DFT results

Task: estimate the DFT (PBE) result for the (010) surface of CoFe [P21/m] (8.0 Å film).
Answer: work function 4.8 eV

Task: estimate the DFT (r2SCAN) result for PdCoNi₅AgIn₄ [Pmm2].
Answer: net moment 0.2 μB/atom

Q: What does DFT (PBE) give for the (100) TiGeSb surface [P4/nmm] (9.2 Å thick film)?
A: The work function is 4.2 eV.

Q: What does PBE+D3(BJ) give for Ta₂S₅ [C2/m]?
A: The volume is 20 Å³/atom.

Task: estimate the DFT (PBEsol) result for the (11-20) surface of TaWN2 [P3m1] (9.1 Å film) (remark: doubtful: the reference from which the result counts may be unsound).
Answer: surface energy 1.4 J/m2

Q: What does DFT (PBEsol) give for the (100) surface of Ag2Se [P212121] (6.7 Å film)?
A: The electron affinity is 4.7 eV.

Task: estimate the HSE06@PBE result for the (110) cubic aluminum arsenide surface (4.1 Å thick film).
Answer: electron affinity 3.4 eV
Experiment gives AlAs (F-43m) an electron affinity of 3.56 eV.

Task: estimate the r²SCAN+rVV10 result for a nitrogen-on-oxygen substitution in Mg₂ZrO₄ [I4̄2d] (N doping level: 12.5%).
Answer: net spin moment of the cell 1 μB and largest spin moment on one atom 0.556 μB

Task: estimate the HSE06@PBE result for the (100) Ag₂IBr surface [P4/nmm] (8.6 Å thick film).
Answer: ionization energy 6.5 eV

Q: What does rev-vdW-DF2 give for a neutral silicon vacancy (site 4 of 4) in ZrTiSi₄ [Amm2] (vs. pure elements, 30 atoms/cell) (remark: doubtful: it includes the strain energy of another functional's geometry)?
A: The defect formation energy is 1.5 eV.

Q: What does DFT (PBE) give for Sc2TaNbO8 [P2]?
A: The shear modulus (Hill average) is 67.84 GPa, the Young's modulus (Hill average) is 179.8 GPa, the highest zone-centre vibration of the computed cell is 794.2 cm⁻¹, the energy of mixing from ScTaO4 and ScNbO4 in the P2/c structure is -0.003 meV/atom, the Poisson's ratio (Hill average) is 0.325 and the longitudinal speed of sound in a polycrystal is 6.771 km/s.

Q: What does DFT (PBEsol) give for GaAlNP [P3m1]?
A: The bulk modulus is 110 GPa.

Task: estimate the r²SCAN+D3(BJ) result for an aluminum-on-carbon substitution in carbon dioxide [P3₁21] (1 out of 18).
Answer: net spin moment of the cell 1 μB and largest spin moment on one atom 0.093 μB

Task: estimate the PET-OMAD-S (machine-learned potential) result for InGaS₃ [Cc].
Answer: lowest optical phonon at the zone centre (negative if imaginary) 52.74 cm⁻¹

Task: estimate the DFT (PBE) result for the (10-10) surface of Ta2TiC3 [P-3m1] (5.4 Å film).
Answer: work function 4.4 eV

Task: estimate the rev-vdW-DF2 result for a 2D form of lead(II) oxide [Pmn2₁] (2 monolayers).
Answer: ionization energy 4.8 eV